Computed values

MgZn7Se8 (space group F-43m), K in an interstitial position (K_i), alloy with ordered site occupancies by DFT-HSE06 → d_min(K–Zn), q = +1 2.76 Å